Calculated properties

compound & case & functional & remark & ΔE_seg from a substitutional site in bulk CuAl2 (negative = attractive) [eV] \\
\hline
Ru replacing Cu at the (112)[1-10] STGB in θ-CuAl2 & most compressed Cu substitutional site, solute coverage 1/0.83 nm⁻² & r2SCAN & not checked against measurements & -0.55 \\